compound	symmetry	case	method	d(H–Y) at the defect [angstrom]	net spin magnetic moment [μ_B]
CaF2	Fm-3m	Y on Ca's site next to interstitial H, charge 0, C4v symmetry	r2SCAN	2.212	0